DFT results

Task: estimate the DFT-PBEsol result for the (001) surface of rock-salt caesium bromide (Fm-3m, cubic) (t_film = 3.6 Å).
Answer: electron affinity 1.3 eV

Task: estimate the DFT-PBE result for the (11-20) surface of Al5P2As3 (R3m) (6.0 Å film).
Answer: electron affinity 5.1 eV

Task: estimate the DFT-PBE result for a 2D sheet of Sn2Ge6S3Se5 (Pm, monoclinic) (2-layer) (remark: doubtful: the reference from which the result counts may be unsound).
Answer: electron affinity 3.7 eV

Q: What does DFT-PBEsol give for the (110) surface of ZrSnS4 (Imma) (7.7 Å film)?
A: The electron affinity is 5.3 eV.

Q: What does hybrid DFT (HSE06) give for the (11-20) surface of 9R-zinc monosulfide (t_film = 3.8 Å)?
A: The electron affinity is 2.8 eV.
In experiments on ZnS (zincblende, F-43m), the electron affinity is 3.9 eV.

Task: estimate the HSE06@PBE result for a sheet of SnSSe (P3m1) (4 layers) (remark: doubtful).
Answer: electron affinity 5.4 eV

Task: estimate the DFT-PBE result for a 2D sheet of δ-gallium monoselenide (P6_3mc, hexagonal) (layer count 1).
Answer: electron affinity 3.8 eV
As measured, GaSe (phase not stated) has an electron affinity of 3.35 eV.

Q: What does DFT (LDA) give for a 2D sheet of BiSnSbS4 (R3m, rhombohedral) (layer count 1) (remark: doubtful)?
A: The electron affinity is 5.5 eV.

Task: estimate the DFT-PBE result for the (100) surface of Mg5Se2Te3 (C2/m, monoclinic) (t_film = 9.2 Å).
Answer: electron affinity 3.7 eV

Q: What does HSE06@PBE give for the (11-20) surface of Cd2SSe (R3m) (8.6 Å film)?
A: The electron affinity is 4.2 eV.

Task: estimate the DFT-PBEsol result for the (010) surface of Ge2SSe (Cm, monoclinic) (t_film = 7.7 Å).
Answer: electron affinity 4.1 eV

Task: estimate the DFT-PBEsol result for the (11-20) surface of AlGa2P3 (P3m1, trigonal) (t_film = 5.8 Å).
Answer: electron affinity 5.2 eV